Simulation summary

At the DFT-r2SCAN level, AuAlSe2 (P42/m) shows a hole mass (harmonic mean over directions) of 0.714 m_e, a shear modulus (Hill average) of 7.35 GPa, a Young's modulus (Hill average) of 18.48 GPa, an elastic constant C11 of 16.44 GPa and an elastic constant C12 of 5.02 GPa.